Computed values

Task: estimate the vdW-DF2 result for AsH3 adsorbed on the clean Pt(111) surface (coverage 0.94 per nm², intact) (remark: at best metastable, as a reacted form is lower in r2SCAN+rVV10).
Answer: shortest interfacial As-Pt bond, adsorbate As to substrate Pt 2.44 Å